We ran HSE06 on AlInO2 (#8) and found that its mean atomic volume is 18.6 A^3/atom.
When Ba2HfZrSb4 (P2/m) is calculated with PET-MAD-S 1.6 (machine-learned potential), the softest optical mode frequency at q = 0 (negative if unstable) is 37.39 cm-1.